Calculated properties

Task: estimate the PBE result for the As2 Cs1 Zr2 (100) surface (I4/mmm, No. 139) (4.5 Å thick) (remark: doubtful: it includes the strain energy of another functional's geometry).
Answer: surface energy per unit area 0.97 J/m²

Q: What does PBEsol give for the (110) surface of HfPdBi (I4mm) (11.9 Å film) (remark: doubtful: it includes the strain energy of another functional's geometry)?
A: The surface energy per unit area is 1.19 J/m².